Computed values

LAK on r²SCAN geometries predicts that a Zn atom (neighbours O at 1.94, 2.04 and 2.06 Å; nearest metal Ga at 2.76 Å; 1.94 Å from the defect) at an O vacancy (charge +1; the missing O was bonded to 1 Ga and 2 Zn; nearest metals Ga at 1.6 Å, Zn at 1.9 Å, Ga at 3.0 Å, Zn at 3.2 Å and Ga at 3.7 Å) in low-density non-crystalline InGaZnO4 (mass density 5.53 g/cm³) (remark: a learned potential made the glass; this form is never the stable one in HSE06) has a s-channel spin population in the atom's projector augmented-wave sphere of 0.074 electrons, a n_p↑ − n_p↓ within the atomic PAW sphere of 0.059 electrons and a d contribution to the atomic spin moment inside the PAW sphere of 0.000 electrons.